{"formula": "B transport along the coincidence interface of Rh(111) with Ti(0001)", "case": "16:13 surface unit cells, twist angle 13.9°, in-plane strain in Ti of 1.6% and 1.6%", "xc": "DFT (r2SCAN)", "remark": "this method missed its lab check; an idealized interface; metastable, as the host can rebuild around the defect", "relative energy of substitutional B, referenced to the most stable B state there [eV]": 1.30}
{"formula": "grain-boundary diffusion of B along the (11-22)[1-100] symmetric tilt boundary of hcp Ru", "xc": "DFT (r2SCAN)", "remark": "this method missed its lab check", "relative energy of substitutional B, referenced to the most stable B state there [eV]": 1.96, "excess energy of B on an interstitial site over the most favorable B configuration there [eV]": 0.00}
{"formula": "B diffusion along the Σ11 (113)[1-10] symmetric tilt grain boundary in bcc Mo", "xc": "DFT (r2SCAN)", "remark": "this method missed its lab check", "relative energy of substitutional B, referenced to the most stable B state there [eV]": 1.35, "excess energy of B on an interstitial site over the most favorable B configuration there [eV]": 0.00}
{"formula": "interfacial diffusion of B at the W(110)/TiN(111) coincidence interface with N-terminated TiN", "case": "14:13 lattice match, 0.8° rotation, strains of 0.8% and -2.2% in TiN", "xc": "RPBE", "remark": "the same calculation in r2SCAN missed its lab check; an idealized interface", "relative energy of substitutional B, referenced to the most stable B state there [eV]": 0.48, "excess energy of B on an interstitial site over the most favorable B configuration there [eV]": 0.00}